DFT results

Within ωB97M-V//r2SCAN+rVV10, the reaction H* → H(g) (desorption of a radical) at a surface Si atom on H-covered 4H-SiC(11-20) (1.07 nm² cell) (remark: not checked against measurements) is found to have a desorption energy (E_des) of 4.17 eV.
The reaction H* → H(g) (desorption of a radical) at a surface P atom on H-capped In0.5Ga0.5P(001)-2×2 (1 H/dimer, cell area 1.28 nm²) was studied in HSE06-D3(BJ)//r2SCAN+rVV10 (remark: not checked against measurements; one random arrangement of the alloy), where its desorption energy (E_des) equals 3.38 eV.
Within rev-vdW-DF2//r2SCAN+rVV10, the reaction CH3* → CH3(g) (desorption of a radical) at a surface Ga atom at the trench's edge on otherwise bare β2(2×4)-reconstructed GaAs(001) surface (with a bare neighbouring As atom, 2.55 nm² surface cell) (remark: not checked against measurements) is found to have a desorption energy (E_des) of 1.60 eV.
Within r2SCAN+rVV10, the reaction H* → H(g) (desorption of a radical) at a surface N adatom on 2×2-reconstructed GaN(0001) surface with N adatoms and H coverage (A = 1.05 nm² per surface cell) (remark: not checked against measurements) is found to have a desorption energy (E_des) of 4.85 eV.
The reaction H* → H(g) (desorption of a radical) at a surface In atom on otherwise clean mixed-dimer InP(001)-(2×4) surface (with a bare neighbouring P atom, 2.77 nm² surface cell) was studied in RPBE//r2SCAN+rVV10 (remark: not checked against measurements; its electronic state is in doubt), where its desorption energy (E_des) equals 1.55 eV.
Within ωB97M-V//r2SCAN+rVV10, the reaction CH3* → CH3(g) (desorption of a radical) at a surface C atom on diamond (111) face with all other surface sites capped by H atoms (neighbouring C site occupied by H, cell area 0.88 nm²) (remark: not checked against measurements) is found to have a desorption energy (E_des) of 3.93 eV.
The reaction H* → H(g) (desorption of a radical) at a surface Ga atom on otherwise clean (110)-oriented GaSb surface (with a bare neighbouring Sb atom, 1.58 nm² surface cell) was studied in r2SCAN+rVV10 (remark: not checked against measurements), where its desorption energy (E_des) equals 1.82 eV.
Within RPBE//r2SCAN+rVV10, the reaction Cl* → Cl(g) (desorption of a radical) at a surface Ga atom on otherwise H-passivated GaN(0001) slab with the 2×2 N-adatom structure (A = 1.05 nm² per surface cell) (remark: not checked against measurements) is found to have a desorption energy (E_des) of 4.38 eV.
The reaction C2H5* → C2H5(g) (desorption of a radical) at a surface N adatom on otherwise H-covered AlN(0001)-2×2 with N adatoms (a neighbouring Al bears H, 1.00 nm² cell) was studied in RPBE//r2SCAN+rVV10 (remark: not checked against measurements), where its desorption energy (E_des) equals 3.46 eV.
Within r2SCAN+rVV10, the reaction CH3* → CH3(g) (desorption of a radical) at a surface Al atom on otherwise clean (110)-oriented AlAs surface (with a bare neighbouring As atom, 1.36 nm² surface cell) (remark: not checked against measurements) is found to have a desorption energy (E_des) of 1.50 eV.
Within HSE06-D3(BJ)//r2SCAN+rVV10, the reaction Cl* → Cl(g) (desorption of a radical) at a surface As atom on otherwise clean GaAs(001)-β2(2×4) (a neighbouring As bears nothing, the dimer is a top one, 2.55 nm² cell) (remark: not checked against measurements) is found to have a desorption energy (E_des) of 1.88 eV.
The reaction CH3* → CH3(g) (desorption of a radical) at a surface N adatom on otherwise H-passivated InN(0001) slab with the 2×2 N-adatom structure (neighbouring In site occupied by H, cell area 1.30 nm²) was studied in HSE06-D3(BJ)//r2SCAN+rVV10 (remark: not checked against measurements), where its desorption energy (E_des) equals 3.93 eV.
The reaction Cl* → Cl(g) (desorption of a radical) at a surface Al atom on otherwise H-covered AlN(0001) (H on three top atoms in four, a neighbouring Al bears H, 1.00 nm² cell) was studied in ωB97M-V//r2SCAN+rVV10 (remark: not checked against measurements), where its desorption energy (E_des) equals 5.56 eV.